Computed values

amorphous InGaZnO4, Ga atom (bonded to 5 O; to 4 O without the defect; 2.64 Å from the defect) at interstitial H (charge -1; as a hydroxyl; nearest metals In at 2.4 Å, Zn at 2.5 Å, Ga at 2.6 Å, Zn at 2.9 Å and In at 3.0 Å)
functional: r2SCAN
remark: not checked against measurements; a learned potential made the glass; the structure isn't a minimum in HSE06; it may ionize in a larger cell; metals trap two of the electrons, and in HSE06 such forms are almost never as stable as charge +1; without the cell's charged background, about 0.2 eV higher per unit of positive charge; with the core hole its sign may differ
ΔE_B(Ga 1s, initial state) with respect to the pristine-film Ga average: -0.04 eV
Ga 1s binding energy shift in the initial-state approximation, relative to the same atom without the defect: 0.10 eV